Compound  Symmetry  System  Theory  Remark  Result  experiment
Zr₂PdSb₃  P4̄m2, #115  neutral Zr-on-Sb antisite defect (Zr_Sb) (5-fold site), 24-atom simulation cell  LAK  -  DOS within ~0.4 eV of EF 0.555 states/eV per atom  -
MgInSnBi  -  (110)-oriented slab, ~7 Å thick, indexed on the ordered crystal's axes, outermost In replaced by Pb  optB86b-vdW  -  workfunction 4.04 eV  -
MnNi5P  P4/mmm  Cu substituting for Ni (11-fold site), 1 in 20  PBEsol+DMFT  -  largest local d moment surviving at long times in the paramagnet 3.687 μ_B; maximum short-time (τ = 0) d-shell moment 3.817 μ_B  -
Gd2S3  Pnma  (001) surface, 15.1 Å film  r²SCAN  -  net magnetization 2.80 μB per atom  -
BaMgAu  P4/nmm  -  r²SCAN  -  DOS within ~0.2 eV of EF 0.684 states/eV per atom  -
chalcopyrite ZnSnP2  I-42d  -  r²SCAN  -  cell parameter a 5.650 Å; c 11.33 Å  a = 5.65, c = 11.3 Å (chalcopyrite, 298 K)
SbSI  C2/m, #12  -  r2SCAN+D3(BJ)  -  cell parameter a 12.67 Å; cell parameter along the b axis 4.074 Å; c 8.916 Å  -
YAu2Al2  I4/mmm  (100) surface, 8.2 Å film  LDA  doubtful  DOS within ~0.2 eV of EF 0.559 states/eV per atom  -
Pd3C  P6322  -  r²SCAN  -  computed band gap 0.00 eV  -
Sr₂Pd₂Ga (100)  Fdd2, #43  thickness t = 7.6 Å  r²SCAN  -  DOS within ~0.2 eV of EF 0.698 states/eV per atom  -
ordered In₀.₂Ga₀.₈P (100)  I4̄m2, #119  thickness t = 7.8 Å  HSE  -  mean nearest-neighbor separation 2.359 Å; geometric slab thickness excluding atomic radii 6.439 Å; shortest interatomic distance d_min 2.325 Å  -
FeCo₄Ni₈ (001)  C2/m, #12  thickness t = 10.1 Å  GGA-PBEsol  -  mean nearest-neighbor separation 2.391 Å; geometric slab thickness excluding atomic radii 9.032 Å; shortest interatomic distance d_min 2.339 Å  -
Ti₄W  P2₁/m, #11  -  HSE12s  -  computed band gap 0.00 eV  -
La3Au2Ag3  P31m  Pd substituting for Au, 1 in 6  HSE  -  DOS within ~0.4 eV of EF 0.607 states/eV per atom  -
Au2GeSb  R-3m  -  GGA-PBEsol  -  heat of formation 0.00 eV atom⁻¹  -
Sr₄SbBr₅ (010)  C2/m, #12  thickness t = 9.2 Å  optB88-vdW  -  computed lowest direct band-gap energy E_dir 0.885 eV  -